At the HSE06@PBE level, a (11-20) film of ordered In0.5Ga0.5N (approximately 8 Å thick, indexed in the ordered unit cell, with Y on the outermost In sites) shows a VBM depth below vacuum of 4.42 eV.